DFT results

| Crystal | Symmetry | Functional | Lightness (L*) | Colour parameter a* | Color parameter b* | Chroma C* |
|---|---|---|---|---|---|---|
| Ni2Cu6Au | R-3m, no. 166 | r2SCAN | 85 | -2 | 3 | 3 |
| Na6Au2O | Fm-3m, no. 225 | r2SCAN | 50 | 23 | -5 | 24 |
| TaMo5 | P4/mmm, no. 123 | r2SCAN | 81 | -1 | -1 | 1 |
| Y2AuGe | Amm2, no. 38 | r2SCAN | 75 | 4 | 1 | 4 |
| Y3PtIn3Ge2 | P-62m, no. 189 | r2SCAN | 77 | 0.00 | -3 | 3 |
| Ca2PtCuAl4 | Amm2, no. 38 | r2SCAN | 76 | 2 | -2 | 3 |
| Ti2Ni9Ga | P4/mmm, no. 123 | r2SCAN | 85 | 1 | 1 | 2 |
| PdZnInGa | Cm, no. 8 | r2SCAN | 86 | 0.00 | 4 | 4 |
| Sc4Ir2ZnGa | R-3m, no. 166 | r2SCAN | 65 | 10 | -4 | 10 |
| CoPtS4 | P2/m, no. 10 | r2SCAN+rVV10 | 73 | -1 | -6 | 6 |
| MgNiIn2 | Cmcm, no. 63 | r2SCAN | 80 | -1 | -8 | 8 |
| Zr3CSb | Cmcm, no. 63 | r2SCAN | 73 | 1 | 6 | 6 |
| ZrZn2Si | P4/mmm, no. 123 | r2SCAN | 77 | 2 | -5 | 5 |
| Ba2SrAg3O6 | P4/mmm, no. 123 | r2SCAN | 42 | 11 | 0.00 | 11 |
| HfAuAl2 | P4/mmm, no. 123 | r2SCAN | 76 | 0.00 | 1 | 1 |
| Pd3Bi2Sb2 | C2/m, no. 12 | r2SCAN | 85 | -1 | 6 | 6 |